First-principles data

1. MgLu2C2 in P-3m1, no. 164: DFT-r2SCAN volume 15 Å³/atom
2. NiIn in P6/mmm, no. 191, with the lattice vectors of CuIn: DFT (LDA) magnetic moment 0.0 μB/atom
3. YAlCl6 in C2, no. 5: MACE-MPA-0+D3(BJ) (machine-learned potential) lowest optical phonon at the zone centre (negative if imaginary) 52.10 cm⁻¹
4. HfThI8 in I-4m2: DFT-HSE06 calculated smallest direct gap 2.426 eV
5. InP (indium(III) phosphide) in P42/mnm, no. 136: WC calculated band gap 0.6 eV [observed: InP (zinc blende, F-43m): band gap = 1.34 eV (300 K)]
6. SrAg2S2 in I41/amd, no. 141, -2% strain applied along the [110] axis: DFT-r2SCAN volume 24 Å³/atom
7. V6RhNi in Pm-3, no. 200: PET-OMat-S (machine-learned potential) volume 13 Å³/atom
8. Pt3AuAl8 in Pm-3m, no. 221: LAK formation energy -0.8 eV/atom
9. ordered In0.6Ga0.4P0.6As0.4 in R3m, no. 160: DFT-HSE06 formation energy -0.4 eV/atom
10. La3ScS6 in P3m1, no. 156: PET-OMAD-S+D3(BJ) (machine-learned potential) volume 23 Å³/atom
11. AgSO4 (silver(II) sulfate) in I-4, no. 82: DFT-PBEsol formation energy -1.0 eV/atom
12. SrLaAsS in R3m: DFT-r2SCAN formation energy -2.1 eV/atom